| Compound | Symmetry | Functional | Result |
|---|---|---|---|
| intermetallic Ta2NiZn3 | P63/mmc | DFT-r2SCAN | mean Ta Bader volume 16.4 Å^3; mean Ni Bader volume 13.4 Å^3; mean Zn Bader volume 12.7 Å^3 |
| WMoTe2Se2 | P-3m1 | r2SCAN+rVV10 | mean W Bader volume 14.9 Å^3; mean Mo Bader volume 15.5 Å^3; mean Te Bader volume 28.7 Å^3; mean Se Bader volume 25.1 Å^3 |
| intermetallic Ta2MoGa | P4/mmm | DFT-r2SCAN | mean Ta Bader volume 16.0 Å^3; mean Mo Bader volume 17.7 Å^3; mean Ga Bader volume 16.4 Å^3 |
| intermetallic Y4Co3Ga16 | P4/mmm | DFT-r2SCAN | mean Y Bader volume 15.0 Å^3; mean Co Bader volume 14.3 Å^3; mean Ga Bader volume 18.2 Å^3 |
| intermetallic La5CoGa2 | Pbam | DFT-r2SCAN | mean La Bader volume 27.2 Å^3; mean Co Bader volume 27.1 Å^3; mean Ga Bader volume 34.1 Å^3 |
| Ca2PdPt2 | Immm | DFT-r2SCAN | mean Ca Bader volume 13.5 Å^3; mean Pd Bader volume 24.0 Å^3; mean Pt Bader volume 26.6 Å^3 |
| NpNbO4 | C2/c | r2SCAN+U | mean Np Bader volume 17.6 Å^3; mean Nb Bader volume 9.8 Å^3; mean O Bader volume 13.3 Å^3 |
| Mg(IO3)Cl | Cmce | r2SCAN+rVV10 | mean Mg Bader volume 5.0 Å^3; mean I Bader volume 14.9 Å^3; mean Cl Bader volume 29.0 Å^3; mean O Bader volume 14.1 Å^3 |
| zinc manganese selenide (ZnMn4Se8) | F-43m | DFT-r2SCAN | mean Zn Bader volume 14.9 Å^3; mean Mn Bader volume 10.7 Å^3; mean Se Bader volume 28.3 Å^3 |
| intermetallic Pd4Pt4Zn | I4/mmm | DFT-r2SCAN | mean Pd Bader volume 14.5 Å^3; mean Pt Bader volume 16.5 Å^3; mean Zn Bader volume 10.0 Å^3 |
| Pb3Se2I2 | C2/m | r2SCAN+rVV10 | mean Pb Bader volume 26.7 Å^3; mean Se Bader volume 35.3 Å^3; mean I Bader volume 49.0 Å^3 |
| magnesium iron gallium oxide (MgFeGaO4) | Imma | r2SCAN+U | mean Mg Bader volume 5.3 Å^3; mean Fe Bader volume 7.5 Å^3; mean Ga Bader volume 7.0 Å^3; mean O Bader volume 13.6 Å^3 |
| Ba2(O2)F6 | P-1 | DFT-r2SCAN | mean Ba Bader volume 24.4 Å^3; mean O Bader volume 12.5 Å^3; mean F Bader volume 15.9 Å^3 |
| intermetallic Mo12NiAl3 | Pmmm | DFT-r2SCAN | mean Mo Bader volume 16.7 Å^3; mean Ni Bader volume 13.0 Å^3; mean Al Bader volume 8.4 Å^3 |
| potassium strontium cerium sulfide (K3SrCe2S6) | C2/m | r2SCAN+rVV10 | mean K Bader volume 21.3 Å^3; mean Sr Bader volume 18.8 Å^3; mean Ce Bader volume 19.5 Å^3; mean S Bader volume 35.1 Å^3 |
| intermetallic SrPt2In | Pmma | DFT-r2SCAN | mean Sr Bader volume 18.8 Å^3; mean Pt Bader volume 21.9 Å^3; mean In Bader volume 28.3 Å^3 |
| Mg3Ir3Ga2B | P-62m | DFT-r2SCAN | mean Mg Bader volume 5.0 Å^3; mean Ir Bader volume 22.4 Å^3; mean Ga Bader volume 18.1 Å^3; mean B Bader volume 7.3 Å^3 |
| potassium silver plutonium selenide (K2Ag2PuSe4) | C2/m | r2SCAN+rVV10 | mean K Bader volume 21.3 Å^3; mean Ag Bader volume 20.0 Å^3; mean Pu Bader volume 20.0 Å^3; mean Se Bader volume 33.5 Å^3 |
| copper telluride (Cu3Te4) | C2/m | r2SCAN+rVV10 | mean Cu Bader volume 14.4 Å^3; mean Te Bader volume 30.7 Å^3 |
| intermetallic ZrTi2Al4 | I4/mmm | DFT-r2SCAN | mean Zr Bader volume 16.9 Å^3; mean Ti Bader volume 12.5 Å^3; mean Al Bader volume 19.6 Å^3 |
| vanadium gallium carbide (V2GaC) | R3m | DFT-r2SCAN | mean V Bader volume 9.6 Å^3; mean Ga Bader volume 17.5 Å^3; mean C Bader volume 10.3 Å^3 |
| CuNiMnSe4 | Imma | DFT-r2SCAN | mean Cu Bader volume 14.8 Å^3; mean Ni Bader volume 10.8 Å^3; mean Mn Bader volume 10.5 Å^3; mean Se Bader volume 24.7 Å^3 |
| lanthanum bismuth telluride (La5Bi4Te) | Immm | r2SCAN+rVV10 | mean La Bader volume 25.1 Å^3; mean Bi Bader volume 47.0 Å^3; mean Te Bader volume 44.6 Å^3 |
| calcium gallium niobium oxide (Ca4GaNbO8) | P21/c | DFT-r2SCAN | mean Ca Bader volume 12.1 Å^3; mean Ga Bader volume 9.2 Å^3; mean Nb Bader volume 8.9 Å^3; mean O Bader volume 15.1 Å^3 |